Simulation summary

rev-vdW-DF2 predicts that the reaction Ni(acac)2* → Ni(acac)* + acac* on Ni/Si-terminated NiSi(111) precovered with 5.2 Cl per nm² (1.54 nm² cell, acac: acetylacetonate) (remark: the layer rearranges into a higher form than its reference, and a lower one may exist; the search may have missed a lower arrangement of the layer; a lower path may have been missed; the saddle is mainly another motion than the bond's breaking; DFT didn't follow the whole path) has a breaking Ni-O bond distance at the TS of 2.03 Å, a magnitude of the imaginary vibrational wavenumber at the saddle point, slab kept rigid of 69 cm^-1, a q_Bader(ads) at the TS of -1.48 e and a ZPE difference between transition state and initial state of -0.07 eV.